Calculated properties

formula, space group, functional, remark, formation energy [eV/atom]
HfNb3Ag4Ge8, "I4mm, no. 107", HSE06, doubtful: it includes the strain energy of another functional's geometry, -0.21